Calculated properties

[DFT (PBEsol)] L12 LaTl3: volume = 27.5 A^3/atom
[PET-OMAD-S (machine-learned potential)] antifluorite Rb2Te (Fm-3m): volume = 49.9 A^3/atom